With PBE, we obtain for the neutral point defect Cᵢ in L12 Au₃Pd in #221 (32-atom cell) a largest displacement of a host atom of 0.133 angstrom.
Calculations on the neutral point defect Hᵢ in W₂TaN₃ in #187 (24-atom cell) with PBE yield a largest displacement of a host atom of 0.061 angstrom.
With PBE, we obtain for the neutral point defect Geᵢ in Ni₄Hf₄Si₃Ge in #215 (24-atom cell) a largest displacement of a host atom of 0.161 angstrom.
Calculations on the neutral point defect V_O (site 2 of 4) in Ti₂ZrHfO₈ in #3 (24-atom cell) with r2SCAN yield a largest displacement of a host atom of 0.146 angstrom.
Calculations on the neutral point defect Ptᵢ in Pt₄MoZrSi₆ in #6 (24-atom cell) with PBEsol yield a largest displacement of a host atom of 0.522 angstrom.
With PBEsol, we obtain for a neutral Hf interstitial in HfZrNb2O8 in I-42m (24-atom cell) a largest displacement of a host atom of 2.441 angstrom.
Calculations on a neutral Se interstitial in marcasite-type FeSe2 in Pnnm (24-atom cell) with PBE (remark: doubtful) yield a largest displacement of a host atom of 1.810 angstrom.
With PBE+D3(BJ), we obtain for the neutral point defect Inᵢ in ε-InSe (under +2% of biaxial strain in the (0001) plane, 32-atom cell) a largest displacement of a host atom of 0.422 angstrom.